DFT results

crystal  symmetry  system  theory  remark  surface energy γ [J/m²]
laurionite-type SrHOI  -  (010) surface, d<sub>slab</sub> = 10.5 Å  MACE-MPA-0 (machine-learned potential)  -  0.47
hexagonal K<sub>3</sub>Bi  P6<sub>3</sub>/mmc  (0001) surface, d<sub>slab</sub> = 10.9 Å  hybrid DFT (HSE06)  -  0.18
CsMgBi  P4/nmm  (100) surface, d<sub>slab</sub> = 5.0 Å  DFT (PBEsol)  -  0.32
Cs<sub>2</sub>NiPo<sub>2</sub>  Immm  (010) surface, d<sub>slab</sub> = 8.4 Å  HSE12  doubtful: it includes the strain energy of another functional's geometry  0.29